DFT results

We ran rev-vdW-DF2 on the reaction (Cp)* → cyclo[CCHCHCHCH]* + H* on Si-terminated HfSi(210) (axes b < c < a) (remark: not checked against measurements) and found that its reaction energy for separately adsorbed reactants and products is 0.02 eV. When a phosphorus-for-oxygen substitution in β-gallium oxide (space group C2/m) (3-fold Ga-coordinated O site, mean distance 1.91 Å, total magnetic moment 0 μB for q = +3 and 1 μB for q = +2, metastable configuration for q = +3) is calculated with HSE (remark: it has rearranged away from the named sites; one charge is never the lowest (negative U); the host also self-traps holes; such energies were too low in their lab check), the vertical photoluminescence energy for hole capture at charge +2 is 0.37 eV. We ran r²SCAN+rVV10 on the etch step Cl2(g) → Cl (on 1 Al) + Cl (on 1 O) (Cl2 breaking its Cl-Cl bond) on adsorbate-free α-Al2O3(1-102) (supercell cross-section 1.22 nm²) (remark: not checked against measurements) and found that its adsorption energy ΔE_ads of the unreacted species (more negative = more strongly bound) is -0.79 eV and its reaction energy ΔEr (product relative to isolated reactants) is -0.58 eV. We ran HISS on oxygen vacancy near the a-La2O3/a-HfO2 interface (a-HfO2 side, 1.2 Å from interface 2, local coordination 3 Hf + 1 La, Fermi level at the valence band maximum of a-La2O3, O2 molecule reference) (remark: one site in one model; not checked against measurements) and found that its defect formation energy in charge state +1 is 2.24 eV and its defect formation energy in charge state 0 is 6.66 eV. We ran r²SCAN on r²SCAN+rVV10 geometries on intact adsorbed SnCl4 on bare Ir(111) (coverage 0.98 per nm²) (remark: partly dissociated, with a bond stretched by over 18%; at best metastable, as a reacted form is lower) and found that its WF after adsorption is 5.56 eV. We ran DD-PBE0 on the F-for-O substitution in amorphous Ga-Zn oxide with 1 Ga to every 1 Zn (site: O, original bond lengths: O–Ga 1.92 and 1.96 Å, O–Zn 2.00 and 2.21 Å) (remark: a learned potential made the glass; not checked against measurements; one site in one model) and found that its charge-state transition level (+1/-1) under the CBM is 0.20 eV. When an iridium-for-zirconium substitution in monoclinic zirconia (space group P2_1/c) (charge -2, spin 1/2, about C1 symmetry, nucleus: O with 3 Zr at 2.05 to 2.14 Å, 3.11 Å from the atom with the most spin) is calculated with PBEsol on HSE06 geometries (remark: this charge is never the stable one), the isotropic ¹⁷O hyperfine constant A_iso is -3.17 MHz, the anisotropic ¹⁷O hyperfine coupling constant b (A∥ = a + 2b) is -1.03 MHz, the ¹⁷O quadrupole coupling constant is -0.80 MHz and the integrated spin magnetization in the atom's Voronoi volume is 0.006 electrons. When Ti36W24N40 with an amorphous structure (amorphized by a melt-quench cycle) is calculated with LDA on PBEsol geometries (remark: its elements have begun to separate, so it may depend on the cell's size; a learned potential made the glass), the DOS(EF) is 0.49 states/(eV atom). When an O atom (bonded to 3 In and 1 Zn; 2.47 Å from the defect) at an O vacancy (charge +2; the missing O was bonded to 4 In; nearest metals In at 2.3 Å, In at 2.5 Å, In at 2.7 Å, In at 2.8 Å and Zn at 3.1 Å) in indium zinc oxide (amorphous, 1 In per 1 Zn) is calculated with r²SCAN (remark: not checked against measurements; a learned potential made the glass; includes a lasting rearrangement of the glass; without the cell's charged background, about 0.2 eV higher per unit of positive charge; with the core hole its sign may differ), the initial-state O 1s binding energy relative to the average for oxygen in the defect-free film is 0.03 eV and the O 1s BE shift (initial state only, same atom, defective minus pristine) is 0.22 eV. We ran ωB97M-V/C-PCM//B3LYP-D4 on the aqueous oxidation of the Si-H bond of Si(OSiH3)(SiH3)2-H (a cluster model of silicon's native oxide) by H2O2 with NH3 (3 further explicit waters, etchant at 1 mol/L, its parts already together, multistep oxidation) (remark: this method missed its lab check) and found that its Gibbs free energy of association of the separated reactants into the reactant complex at 25 °C is 38.9 kJ mol⁻¹, its activation free energy ΔG‡ from the isolated reactants to TS1 at 25 °C (H transfer with formation of the Si-O bond) is 37.9 kJ mol⁻¹, its ΔG(INT) vs. separated reactants (adduct, 25 °C) is 31.5 kJ mol⁻¹ and its Gibbs free energy of the product complex relative to the separated reactants at 25 °C is -412.7 kJ mol⁻¹. When Sn-doped tetragonal ZrO2 (P42/nmc) with 6.25% of the cation sites substituted (epitaxial constraint: polar phase (111), biaxial strain -2%, orientation of lowest energy for this phase, 1 SQS, Zr30Sn2O64) is calculated with r²SCAN+rVV10, the mass density is 6.175 g/cm3 and the effective frequency of the polar lattice vibrations is 200 1/cm. When Zn on Y's site in cubic Y2O3 (space group Ia-3) (on the Y site with 6 O neighbours at a mean 2.28 Å, net spin 1 μB at charge 0 and 0 μB at charge -1) is calculated with r²SCAN + one-dimensional multiphonon theory with HSE06 coupling (remark: the same atoms are lower as another defect; the host also self-traps holes; from an extrapolated curve; near or past the s-wave limit, so it only shows fast capture; such values missed their lab check badly, and real capture can be far faster), the hole trapping cross-section at 300 K, direct multiphonon mechanism, trap charge -1 before capture is 1.2e-14 cm². We ran r²SCAN on the 14 O atoms (those within 4 Å of the defect) at an O vacancy holding one H (charge -1; as H on metal; the missing O was bonded to 2 Ga and 2 Zn; nearest metals Ga at 1.8 Å, Zn at 2.1 Å, Zn at 2.1 Å, Ga at 2.4 Å and Ga at 3.3 Å) in gallium zinc oxide (amorphous, 2 Ga per 1 Zn) (remark: not checked against measurements; a learned potential made the glass; metals trap two of the electrons; includes a lasting rearrangement of the glass; without the cell's charged background, about 0.2 eV higher per unit of positive charge) and found that its site-averaged initial-state O 1s CLBE shift relative to the same sites without the defect is -0.09 eV. We ran PBE0-D4//rev-vdW-DF2 on gaseous Ga2(C7H10F6NO2)2(Me)4 in the saturated vapor over solid Ga2(C7H10F6NO2)2(Me)4 (C7H10F6NO2 has SMILES COCCNCC([O-])(C(F)(F)F)C(F)(F)F) (molecular crystal, space group P21/c, 2 formula units per primitive cell, hypothetical packing copied from the In analogue) (remark: the same calculation in rev-vdW-DF2 missed its lab check on differences between like compounds; melting and decomposition are ignored; this method overstates metal-organics' vapor pressures, on average over tenfold; the molecule's bonds changed as the crystal relaxed, so its structure may be wrong; the molecule's bonding changes as it leaves the crystal) and found that its amount fraction at the temperature at which the equilibrium vapour pressure is 1 Torr is 8.6e-08. When an O atom (bonded to 2 In and 1 Ga; 3.74 Å from the defect) at interstitial H (charge -1; as a hydroxyl; nearest metals Ga at 2.5 Å, Ga at 2.5 Å, Ga at 2.7 Å, Ga at 2.9 Å and Zn at 2.9 Å) in In-Ga-Zn oxide (amorphous, 1:4:1 metal atomic ratio) is calculated with r²SCAN (remark: not checked against measurements; a learned potential made the glass; metals trap two of the electrons, and in HSE06 such forms are almost never as stable as charge +1; includes a lasting rearrangement of the glass; without the cell's charged background, about 0.2 eV higher per unit of positive charge; with the core hole its sign may differ), the initial-state O 1s binding energy relative to the average for oxygen in the defect-free film is -0.82 eV and the O 1s BE shift (initial state only, same atom, defective minus pristine) is -1.22 eV. When the surface step SiH3CH3* → CH3* + SiH3* on Si-terminated tetragonal MoSi2(112) with a preadsorbed O coverage of 12.1 nm⁻² (cell cross-section 1.24 nm^2) is calculated with rev-vdW-DF2 (remark: this method missed its lab check on clean surfaces' barriers; the surface itself rearranges; the layer has a lower arrangement that the search missed; may include a further rebuilding of the surface; only an estimate, as no saddle converged), the activation energy (Ea) relative to the adsorbed reactant state is 1.32 eV. We ran PBEsol ΔSCF on r²SCAN+rVV10 geometries on a C atom (bonded to 3 H and C; one of 8 alike) of intact adsorbed Zr(OiPr)4 on low-cristobalite SiO2 (101) facet terminated by single silanols at 4.9/nm² (adsorbate coverage of 0.61 per nm²) (remark: its lab check passed, but had no case like this; at best metastable, as a reacted form is lower) and found that its C 1s BE (vs. E_vac of the adsorbate-free surface, one-point calibration to experiment) is 290.01 eV. When a surface Ru atom (bonded to O and 9 Ru, and to C of the adsorbate; 1.1 Å below the adsorbate-free surface's top heavy atom; one of 2 alike) beside intact adsorbed CF2 on Ru(0001), with a quarter layer of O in hcp hollows (2×2) (coverage 0.99 per nm²) is calculated with PBEsol ΔSCF on r²SCAN+rVV10 geometries (remark: its lab check passed, but had no case like this; at best metastable, as a reacted form is lower), the Ru 3d5/2 core-level binding energy relative to EF (calibrated against one experimental peak) is 280.06 eV and the binding energy offset of the ruthenium 3d5/2 photoemission peak from the substrate's own peak is 0.07 eV. We ran HISS on near-interface Ga vacancy in a pseudomorphic Al0.25Ga0.75N/GaN(0001) heterostructure (1.0 Å into GaN from interface 1, Ga-face (0001) GaN against Al0.25Ga0.75N, site bonded to 4 N, EF at the GaN VBM, μ_Ga from α-Ga) (remark: one site in one model; a broken-symmetry spin state; a hybrid's energy for a metal is a doubtful reference; not checked against measurements) and found that its defect formation energy in charge state +1 is 6.69 eV. When a shorted FeCAP made of (001)-oriented Pca21 Hf0.5Zr0.5O2 and W(110) electrodes (8 cation planes thick, ordered alloy, bcc W strained to fit the film, abrupt single-domain model, polarization counted from cubic fluorite, with V in place of all the outermost cations and 1/2 O added for each outermost cation at its top interface) is calculated with r²SCAN+rVV10 (remark: not checked against measurements; an energy is sensitive to spin), the ΔE (Pup state minus P_down state) is -0.78 J/m2. When Cu on Ga's site next to interstitial Li in zinc-blende GaAs (space group F-43m) (charge -1, atom: Li with 1 Cu at 2.38 Å, 3 Ga at 2.64 Å and 6 As at 2.69 to 2.91 Å, part of the defect) is calculated with r²SCAN, the Li Bader charge q (ground state) is 0.84 e. When a shorted capacitor of polar (Pca21) HfO2 (001) between Mo(110) electrodes (8 cation planes thick, bcc Mo strained to fit the film, abrupt single-domain model, polarization counted from cubic fluorite, with 1/2 H added for each outermost cation at its top interface, at the top electrode) is calculated with r²SCAN+rVV10 (remark: this method missed its lab check; includes any change in the interface's bonding), the n-type SBH difference between polarization states (away from minus toward the electrode) is -0.43 eV and the eff. screening length is -0.032 Å. When dissolved Fe in WSi2 (space group I4/mmm) (rich limits set by the pure elements or spontaneous vacancies, ignoring other compounds) is calculated with r²SCAN (remark: this method missed its lab check; may not be converged with the cell's size; this route is in doubt), the equilibrium activation energy for diffusion by the W vacancy mechanism, relative to its most stable site (W-rich limit) is 10.40 eV and the equilibrium Ea for W-vacancy-assisted diffusion from the ground-state site, Si-rich is 9.30 eV. We ran r²SCAN on an O atom (bonded to 1 Ga and 3 Zn at 1.87 to 2.45 Å) in gallium zinc oxide (amorphous, 1 Ga per 2 Zn) (melt-quench model no. 5, without defects) (remark: such values missed their lab check; a learned potential made the glass) and found that its C_Q(¹⁷O) is 2.96 MHz and its electric field gradient asymmetry parameter is 0.32.